| Formula | Symmetry | Theory | Remark | Formation energy per atom [eV per atom] | lab value |
|---|---|---|---|---|---|
| LiMgIrSn | F-43m | PET-OMAD-S (machine-learned potential) | - | -0.5 | - |
| TaVMo2 | C2/m | r²SCAN+D3(BJ)-ATM+SOC | - | -0.1 | - |
| Sn3C | P6_3mc | rev-vdW-DF2 | - | 0.6 | - |
| PtTeBr2 | P2_1/m | r²SCAN+rVV10 | - | -0.6 | - |
| BeCdSi2As4 | I-4 | DFT-r2SCAN | - | -0.2 | - |
| LiZnP | P4/nmm | DFT-PBEsol | - | -0.5 | - |
| ordered MgS0.5Se0.25Te0.25 | R3m | DFT-HSE06 | - | -1.4 | - |
| IrSi2 | Cmce | TM | - | -0.6 | - |
| CaSn2Se3 | Immm | PET-OMat-S+D3(BJ) (machine-learned potential) | - | -1.0 | - |
| TaAgAl2 | P4/mmm | DFT-PBEsol | - | -0.2 | - |
| PdNiCuSn | I-4m2 | rev-vdW-DF2 | - | -0.2 | - |
| SrN | C2/m | r²SCAN+SOC | - | -0.7 | - |
| PbSiO4 | Cmmm | rMS-RPBEl | - | -1.3 | - |
| ordered CaPd2Si0.5Ge0.5Bi | Amm2 | BEEF-vdW | - | -0.5 | - |
| RbBr3 | P-1 | PET-OMAD-S (machine-learned potential) | - | -1.1 | RbBr3 (Pnma): formation enthalpy = -100 kcal/mol (298 K) |
| LaCuTe | P-6m2 | DFT-HSE06 | - | -1.0 | - |
| YRu2Ga2C | P4/mmm | PET-OMat-S (machine-learned potential) | - | -0.4 | - |
| SrTiNiAs2 | I-4m2 | DFT-PBEsol | - | -0.9 | - |
| BaPb3S4 | Cmmm | DFT-PBEsol | - | -1.0 | - |
| Sc5AuS8 | F-43m | PET-OMAD-S+D3(BJ) (machine-learned potential) | - | -1.8 | - |
| Ga4N2PAs | I-42m | WC | - | -0.3 | - |
| V4MoAl | P4/mmm | DFT-HSE06 | - | -0.2 | - |
| IrCuGa4 | P4/mmm | vdW-DF-cx | - | -0.1 | - |
| ordered GaP0.4As0.2Sb0.4 | I-4m2 | DFT-PBEsol | - | -0.2 | - |
| ScHfPtZn | P4mm | AM05 | - | -0.7 | - |
| HfZrMo4 | F-43m | WC | - | -0.2 | - |
| K2AuBi | Cmcm | r²SCAN+D3(BJ) | - | -0.5 | - |
| Li2Pb2Se3 | C2/m | PET-OMat-S (machine-learned potential) | - | -0.8 | - |
| CsHf2N3 | P-3m1 | DFT-PBEsol | - | -1.4 | - |
| CaLaS2 | P4/mmm | PET-OMAD-S (machine-learned potential) | - | -2.1 | - |
| ordered Sn0.5Ge0.25Si0.25 | P3m1 | DFT (LDA) | doubtful: it includes the strain energy of another functional's geometry | 0.1 | - |
| ordered Na0.5Li0.5SnI3 | R3 | PET-MAD-S 1.6 (machine-learned potential) | - | -1.0 | - |